DFT results

SnTiO₄ [P2₁/c]
functional: r2SCAN
remark: doubtful: it includes the strain energy of another functional's geometry
excess enthalpy over a mechanical mixture of Pa3̄ SnO₂ and Pa3̄ TiO₂: 6.556 meV per atom